Compound  Space group  Case  Method  Calculated band gap Eg [eV]
C4 Hf2 Ti1 W1(11-20)  R3m, #160  film thickness 6.3 Å  HSE12s  0.00